{"formula": "AgCu2SbSe4", "sg": "I-42m", "xc": "SevenNet-l3i5 (machine-learned potential)", "E_f [eV atom⁻¹]": -0.2}
{"formula": "CaNiBr6 (calcium nickel bromide)", "sg": "R-3", "xc": "SCAN+rVV10", "E_f [eV atom⁻¹]": -1.1}
{"formula": "Hf4Mn2Ir4NiPtAl4", "sg": "I-42m", "xc": "PBEsol", "E_f [eV atom⁻¹]": -0.8}
{"formula": "Au-Ni compound Au3Ni5", "sg": "I-4m2", "case": "magnetic ordering: ferromagnetic", "xc": "BLYP", "remark": "doubtful: it includes the strain energy of another functional's geometry", "E_f [eV atom⁻¹]": 0.2}
{"formula": "O2PTi3", "sg": "P-3m1", "xc": "r²SCAN", "E_f [eV atom⁻¹]": -2.0}
{"formula": "F2H18N2Pb6Pd", "sg": "C2/m", "xc": "mBEEF", "remark": "doubtful: it includes the strain energy of another functional's geometry", "E_f [eV atom⁻¹]": 0.1}
{"formula": "Fe4Pt3Pd", "sg": "C2/m", "xc": "r²SCAN", "E_f [eV atom⁻¹]": -0.3}
{"formula": "Ba-Pt-Au compound Ba4PtAu", "sg": "C2/m", "xc": "MACE-MPA-0 (machine-learned potential)", "E_f [eV atom⁻¹]": -0.6}
{"formula": "C2Ge2Si3Ta", "sg": "P-4m2", "xc": "OFR2", "E_f [eV atom⁻¹]": 0.2}
{"formula": "As4STe2", "sg": "R-3m", "xc": "rVV10", "E_f [eV atom⁻¹]": 0.0}
{"formula": "Ru6Al5P (ruthenium aluminum phosphide)", "sg": "Immm", "xc": "HSE06", "E_f [eV atom⁻¹]": -0.9}
{"formula": "SrCuS2 (strontium copper sulfide)", "sg": "P4/mmm", "xc": "PBEsol", "E_f [eV atom⁻¹]": -1.1}